Simulation summary

With PBEsol, we obtain for the (100) surface of B19 IrMo (space group Pmma) (11.1 Å thick film) a N(E) within ~0.2 eV of E_F of 0.870 states/eV per atom.
With LDA, we obtain for the (11-20) surface of Co2NiSi6 (space group P-3m1) (5.7 Å film) a N(E) within ~0.2 eV of E_F of 0.528 states/eV per atom.
Calculations on a (100) film of NiSb2 (about 10 Å thick, with Pb for the outermost Sb) with PBE yield a N(E) within ~0.2 eV of E_F of 0.639 states/eV per atom.
With WC, we obtain for the (010) surface of TaVH (tantalum vanadium hydride) (space group Cm) (6.4 Å thick film) a N(E) within ~0.2 eV of E_F of 0.909 states/eV per atom.
Calculations on ordered NiGe0.5Si0.5 (space group Pmc21) with PBE yield a N(E) within ~0.2 eV of E_F of 0.274 states/eV per atom, a VRH shear modulus G of 70.40 GPa and an aggregate Young's modulus Y (VRH) of 182.5 GPa.
With rev-vdW-DF2, we obtain for a nanosheet of CdI2-type Br2Fe (1L) a N(E) within ~0.2 eV of E_F of 0.941 states/eV per atom, an electron spin polarization in an energy window around E_F of -100 % and a maximum local spin moment of 3.452 Bohr magnetons.
With PBE, we obtain for CuO (space group P42/mmc) a N(E) within ~0.2 eV of E_F of 0.544 states/eV per atom and a mean carrier speed at the Fermi energy of 3.063 10⁵ m/s.
Calculations on C2CrMo3N2 (space group P-3m1) with LDA (remark: doubtful) yield a N(E) within ~0.2 eV of E_F of 0.395 states/eV per atom.
Calculations on CNTaTi (space group R3m) with r2SCAN yield a N(E) within ~0.2 eV of E_F of 0.316 states/eV per atom and a mean carrier speed at the Fermi energy of 7.049 10⁵ m/s.
Calculations on the (0001) surface of Na (space group P63/mmc) (12.4 Å thick film) with r²SCAN+D3(BJ) yield a N(E) within ~0.2 eV of E_F of 0.478 states/eV per atom.
Calculations on the (11-20) surface of CCrMoN (space group P-6m2) (4.2 Å thick film) with r2SCAN (remark: doubtful) yield a N(E) within ~0.2 eV of E_F of 0.746 states/eV per atom.
Calculations on a slab model of the (110) surface of NiAl intermetallic (roughly 12 angstroms thick) with PBEsol yield a N(E) within ~0.2 eV of E_F of 0.476 states/eV per atom.